First-principles data

low-density amorphous InGaZnO4 (5.53 g/cm³), O atom (neighbours Ga at 1.87 Å (which has 4 O), In at 2.02 Å (5 O), In at 2.14 Å (5 O)), defect-free, quenched sample 5, rearranged to a lower form, 1 eV broadening, energy scale calibrated to ZnO's measured peak by r2SCAN with a full core hole (remark: not checked against measurements; a learned potential made the glass) => peak cross-section of the O K-edge absorption (1st of 4 peaks) 0.85 Mb, peak cross-section of the O K-edge absorption (2nd of 4 peaks) 0.87 Mb, peak cross-section of the O K-edge absorption (3rd of 4 peaks) 0.86 Mb, peak cross-section of the O K-edge absorption (4th of 4 peaks) 0.41 Mb
amorphous 1:3:2 indium-gallium-zinc oxide, O atom (neighbours Zn at 1.94 Å (which has 4 O), Zn at 2.01 Å (4 O), Zn at 2.06 Å (4 O), In at 2.17 Å (6 O)), defect-free, quenched sample 8, 1 eV broadening, energy scale calibrated to ZnO's measured peak by r2SCAN with half a core hole (remark: not checked against measurements; a learned potential made the glass) => peak cross-section of the O K-edge absorption (1st of 3 peaks) 1.00 Mb, peak cross-section of the O K-edge absorption (2nd of 3 peaks) 1.05 Mb, peak cross-section of the O K-edge absorption (3rd of 3 peaks) 1.13 Mb
amorphous 2:3:1 indium-gallium-zinc oxide, O atom (neighbours Ga at 1.88 Å (which has 5 O), Zn at 1.97 Å (4 O), Zn at 2.01 Å (4 O), Ga at 2.06 Å (5 O)), defect-free, quenched sample 5, 1 eV broadening, energy scale calibrated to ZnO's measured peak by LAK with a full core hole on r2SCAN geometries (remark: not checked against measurements; a learned potential made the glass) => peak cross-section of the O K-edge absorption (1st of 4 peaks) 1.31 Mb, peak cross-section of the O K-edge absorption (2nd of 4 peaks) 0.86 Mb, peak cross-section of the O K-edge absorption (3rd of 4 peaks) 0.60 Mb, peak cross-section of the O K-edge absorption (4th of 4 peaks) 0.45 Mb
amorphous In-Zn-O with In:Zn = 5:1, O atom (neighbours Zn at 2.04 Å (which has 4 O), In at 2.07 Å (5 O), In at 2.16 Å (6 O), In at 2.52 Å (6 O); 2.38 Å from the defect) at an O vacancy (charge +2; the missing O was bonded to 4 In; nearest metals In at 2.4 Å, In at 2.4 Å, In at 2.5 Å, In at 2.6 Å and Zn at 3.7 Å), 1 eV broadening, energy scale calibrated to ZnO's measured peak by r2SCAN with a full core hole (remark: not checked against measurements; a learned potential made the glass) => peak cross-section of the O K-edge absorption (1st of 4 peaks) 0.95 Mb, peak cross-section of the O K-edge absorption (2nd of 4 peaks) 0.75 Mb, peak cross-section of the O K-edge absorption (3rd of 4 peaks) 0.58 Mb, peak cross-section of the O K-edge absorption (4th of 4 peaks) 0.41 Mb
amorphous In-Ga-O with In:Ga = 3:1, O atom (neighbours Ga at 1.85 Å (which has 4 O), In at 2.16 Å (5 O), In at 2.24 Å (3 O); 3.08 Å from the defect) at an O vacancy (charge 0; the missing O was bonded to 3 In; nearest metals In at 1.6 Å, In at 2.2 Å, In at 2.6 Å, In at 2.8 Å and Ga at 3.0 Å), 1 eV broadening, energy scale calibrated to ZnO's measured peak by LAK with a full core hole on r2SCAN geometries (remark: not checked against measurements; a learned potential made the glass) => peak cross-section of the O K-edge absorption (1st of 4 peaks) 0.98 Mb, peak cross-section of the O K-edge absorption (2nd of 4 peaks) 0.78 Mb, peak cross-section of the O K-edge absorption (3rd of 4 peaks) 0.83 Mb, peak cross-section of the O K-edge absorption (4th of 4 peaks) 0.36 Mb
amorphous Ga-Zn-O with Ga:Zn = 1:2, O atom (neighbours Ga at 1.86 Å (which has 4 O), Zn at 1.88 Å (4 O), Zn at 2.00 Å (4 O)), defect-free, quenched sample 2, 1 eV broadening, energy scale calibrated to ZnO's measured peak by r2SCAN with a full core hole (remark: not checked against measurements; a learned potential made the glass) => peak cross-section of the O K-edge absorption (1st of 2 peaks) 1.06 Mb, peak cross-section of the O K-edge absorption (2nd of 2 peaks) 0.43 Mb
amorphous Ga-Zn-O with Ga:Zn = 1:1, O atom (neighbours Ga at 1.84 Å (which has 4 O), Zn at 1.90 Å (4 O), Zn at 1.94 Å (4 O)), defect-free, quenched sample 8, 1 eV broadening, energy scale calibrated to ZnO's measured peak by r2SCAN with half a core hole (remark: not checked against measurements; a learned potential made the glass) => peak cross-section of the O K-edge absorption (1st of 2 peaks) 1.46 Mb, peak cross-section of the O K-edge absorption (2nd of 2 peaks) 0.57 Mb
amorphous In-Ga-O with In:Ga = 1:2, O atom (neighbours Ga at 1.84 Å (which has 4 O), In at 2.08 Å (5 O), In at 2.27 Å (5 O)), defect-free, quenched sample 7, 1 eV broadening, energy scale calibrated to ZnO's measured peak by LAK with a full core hole on r2SCAN geometries (remark: not checked against measurements; a learned potential made the glass) => peak cross-section of the O K-edge absorption (1st of 3 peaks) 0.71 Mb, peak cross-section of the O K-edge absorption (2nd of 3 peaks) 0.84 Mb, peak cross-section of the O K-edge absorption (3rd of 3 peaks) 0.63 Mb
amorphous In-Ga-O with In:Ga = 1:5, O atom (neighbours Ga at 1.88 Å (which has 4 O), Ga at 2.08 Å (6 O), In at 2.25 Å (6 O), In at 2.40 Å (6 O)), defect-free, quenched sample 2, 1 eV broadening, energy scale calibrated to ZnO's measured peak by LAK with a full core hole on r2SCAN geometries (remark: not checked against measurements; a learned potential made the glass) => peak cross-section of the O K-edge absorption (1st of 3 peaks) 1.29 Mb, peak cross-section of the O K-edge absorption (2nd of 3 peaks) 0.65 Mb, peak cross-section of the O K-edge absorption (3rd of 3 peaks) 0.64 Mb
amorphous 1:1:2 indium-gallium-zinc oxide, O atom (neighbours Zn at 1.95 Å (which has 4 O), Ga at 1.98 Å (5 O), Zn at 2.08 Å (4 O), In at 2.48 Å (6 O)), defect-free, quenched sample 6, 1 eV broadening, energy scale calibrated to ZnO's measured peak by LAK with a full core hole on r2SCAN geometries (remark: not checked against measurements; a learned potential made the glass) => peak cross-section of the O K-edge absorption (1st of 2 peaks) 1.19 Mb, peak cross-section of the O K-edge absorption (2nd of 2 peaks) 0.40 Mb
amorphous 1:4:1 indium-gallium-zinc oxide, O atom (neighbours Ga at 1.85 Å (which has 4 O), Zn at 1.97 Å (4 O), Ga at 2.09 Å (5 O), In at 2.21 Å (5 O)), defect-free, quenched sample 5, 1 eV broadening, energy scale calibrated to ZnO's measured peak by LAK with a full core hole on r2SCAN geometries (remark: not checked against measurements; a learned potential made the glass) => peak cross-section of the O K-edge absorption (1st of 2 peaks) 1.22 Mb, peak cross-section of the O K-edge absorption (2nd of 2 peaks) 0.70 Mb
amorphous Ga-Zn-O with Ga:Zn = 5:1, O atom (neighbours Ga at 1.83 Å (which has 4 O), Ga at 1.90 Å (3 O), Zn at 1.99 Å (4 O); 3.01 Å from the defect) at an O vacancy (charge 0; the missing O was bonded to 2 Ga and 1 Zn; nearest metals Ga at 1.6 Å, Ga at 1.8 Å, Zn at 2.5 Å, Ga at 3.0 Å and Ga at 3.3 Å), 1 eV broadening, energy scale calibrated to ZnO's measured peak by r2SCAN with half a core hole (remark: not checked against measurements; a learned potential made the glass) => peak cross-section of the O K-edge absorption (1st of 3 peaks) 1.02 Mb, peak cross-section of the O K-edge absorption (2nd of 3 peaks) 0.82 Mb, peak cross-section of the O K-edge absorption (3rd of 3 peaks) 0.69 Mb